Computed values

With BLYP, we obtain for TiMoCN [R3m] a volume of 10.5 Å³ per atom.